First-principles data

According to GGA-PBE, Ag2ZnSnS4 [Pmn21] (remark: doubtful: it includes the strain energy of another functional's geometry) has an energy per atom referenced to the I-4 structure of 10.99 meV atom⁻¹. At the DFT-LDA level, LiH2N [P-421m] (remark: doubtful: it includes the strain energy of another functional's geometry) shows an energy per atom referenced to the I-4 structure of 8.65 meV atom⁻¹. According to GGA-PBE, low-cristobalite AlPO4 [C222_1] has an energy per atom referenced to the I-4 structure of 2.48 meV atom⁻¹. According to rev-vdW-DF2, Ga2ZnS4 [R-3m] has an energy per atom referenced to the I-4 structure of 83.82 meV atom⁻¹. At the GGA-PBE level, In2ZnSe4 [Fd-3m] shows an energy per atom referenced to the I-4 structure of 64.25 meV atom⁻¹.